Calculated properties

Formula  Space group  System  Functional  Remark  Result
Ta2Se  P4/nmm  +2.4% axial strain along [100] at fixed cross-section  r2SCAN-L  -  density of states N(E) averaged over approximately EF ± 0.2 eV 0.589 states/eV per atom
Cu2ScMg  P4/mmm  -  HSE  -  density of states N(E) averaged over approximately EF ± 0.2 eV 0.473 states/eV per atom; avg. Fermi velocity vF 6.207 10⁵ m/s
Co3BeTa2  R-3m  in the Ta2BeNb3 lattice  r²SCAN  -  density of states N(E) averaged over approximately EF ± 0.2 eV 0.666 states/eV per atom; spin polarisation in the vicinity of the Fermi level -22.56 %; maximum spin magnetic moment on a single atom 2.172 Bohr magnetons
AuPtAl2Ba  I4mm  -  r2SCAN+SOC  -  density of states N(E) averaged over approximately EF ± 0.2 eV 0.508 states/eV per atom
Co4NiNb  F-43m  in the NbIrCo4 lattice  r²SCAN  -  density of states N(E) averaged over approximately EF ± 0.2 eV 1.121 states/eV per atom; spin polarisation in the vicinity of the Fermi level -58.09 %; maximum spin magnetic moment on a single atom 1.836 Bohr magnetons
MoCu6Zn  P4/mmm  -  DFT-LDA  -  density of states N(E) averaged over approximately EF ± 0.2 eV 0.729 states/eV per atom
WTiGeSi3  C2  -  MS2  -  density of states N(E) averaged over approximately EF ± 0.2 eV 0.320 states/eV per atom
LiAu3Y4  P4/mmm  biaxial ε∥ = -2.4%, (001) plane  GGA-PBEsol  -  density of states N(E) averaged over approximately EF ± 0.2 eV 0.708 states/eV per atom; strain energy per atom 9.925 meV atom⁻¹; average in-plane stress (tensile positive) -2.805 GPa
FeMgF6  R-3  biaxial ε∥ = +0.8%, (0001) plane  OFR2  -  density of states N(E) averaged over approximately EF ± 0.2 eV 0.599 states/eV per atom; spin polarisation in the vicinity of the Fermi level 100 %; maximum spin magnetic moment on a single atom 3.288 Bohr magnetons
Ag2MgSrSi2  P-3m1  -  GGA-PBEsol  -  density of states N(E) averaged over approximately EF ± 0.2 eV 0.393 states/eV per atom; arithmetic mean of the Voigt and Reuss shear moduli 37.08 GPa; Young's modulus (Voigt–Reuss–Hill average) 94.26 GPa; C11 152.1 GPa; C12 54.42 GPa; C13 35.60 GPa
NbScAs  P4/nmm  -  GGA-PBEsol  -  density of states N(E) averaged over approximately EF ± 0.2 eV 0.572 states/eV per atom; directionally averaged bare plasma frequency 3.803 eV; ωp (basal plane) 4.303 eV; Drude ħω_p (c-axis component) 2.520 eV; direction-averaged ρλ 16.51 10⁻¹⁶ Ω m²; basal-plane ρλ 13.40 10⁻¹⁶ Ω m²
ZrPt2Se6  P-3m1  -  HSE06+D3(BJ)  -  density of states N(E) averaged over approximately EF ± 0.2 eV 0.100 states/eV per atom; arithmetic mean of the Voigt and Reuss shear moduli 42.21 GPa; Young's modulus (Voigt–Reuss–Hill average) 102.5 GPa; C11 176.8 GPa; C12 48.31 GPa; C13 28.90 GPa
HfSeTe  P3m1  under an applied pressure of 3 GPa  r2SCAN+rVV10  -  density of states N(E) averaged over approximately EF ± 0.2 eV 0.143 states/eV per atom
NiRh2W  I4/mmm  -  r²SCAN  -  density of states N(E) averaged over approximately EF ± 0.2 eV 0.883 states/eV per atom; avg. Fermi velocity vF 3.283 10⁵ m/s
Pd3W  P6_3/mmc  -  r²SCAN  -  density of states N(E) averaged over approximately EF ± 0.2 eV 0.724 states/eV per atom
L12 Pt3Ag  Pm-3m  -  HSE  doubtful  density of states N(E) averaged over approximately EF ± 0.2 eV 0.641 states/eV per atom
Sn2AuNi2  P3m1  under an applied pressure of 9 GPa  r²SCAN  -  density of states N(E) averaged over approximately EF ± 0.2 eV 0.356 states/eV per atom
Sr2MgAlIn2  Cm  +2.25% uniaxial strain along [010], other dimensions held  r²SCAN  -  density of states N(E) averaged over approximately EF ± 0.2 eV 0.387 states/eV per atom; strain energy per atom 3.678 meV atom⁻¹; uniaxial tensile stress (negative in compression) 1.716 GPa
RuInAs  P-62m  -  TM  -  density of states N(E) averaged over approximately EF ± 0.2 eV 0.663 states/eV per atom
ZrV3C4  Pmm2  -  HSE  -  density of states N(E) averaged over approximately EF ± 0.2 eV 0.338 states/eV per atom
PdCo3C  Pm-3m  -  AM05+SOC  -  density of states N(E) averaged over approximately EF ± 0.2 eV 1.412 states/eV per atom; maximum spin magnetic moment on a single atom 1.258 Bohr magnetons; max. abs. orbital moment on a single atom 0.070 Bohr magnetons
Ir2MoTa  I-4m2  -  GGA-PBEsol  -  density of states N(E) averaged over approximately EF ± 0.2 eV 0.870 states/eV per atom; avg. Fermi velocity vF 4.152 10⁵ m/s; arithmetic mean of the Voigt and Reuss shear moduli 145.3 GPa; Young's modulus (Voigt–Reuss–Hill average) 377.7 GPa; C11 453.1 GPa; C12 272.3 GPa
NbO  Pm-3m  under an applied pressure of 10 GPa  HSE  -  density of states N(E) averaged over approximately EF ± 0.2 eV 0.254 states/eV per atom
NbTiSiC  P6_3mc  -  r2SCAN+SOC  -  density of states N(E) averaged over approximately EF ± 0.2 eV 0.399 states/eV per atom